Calculated properties

crystal; space group; functional; max. atomic-sphere spin moment ms [Bohr magnetons]
CeCr4Al8; I4/mmm; r²SCAN; 2.95